Computed values

PBEsol + Landauer transport predicts that the Σ75 (7-51)[11-2] symmetric tilt grain boundary in fluorite NiSi2 (remark: the same calculation in r2SCAN missed its lab check on pure metals' clean boundaries; a lower structure may exist; may depend on the cell's size) has a specific resistance of 2.80 fΩ m², an average electron reflection coefficient of 61.9 % and a conductance per area from the Landauer formula of 0.2210 ×10¹⁵ S/m².

ωB97X-D3(BJ) gives gaseous Sr(OH)⁺ (singlet, cation of: hydroxostrontium) a net Hirshfeld charge on the Sr atom of 1.36 e and a Hirshfeld charge on the OH ligand of -0.36 e.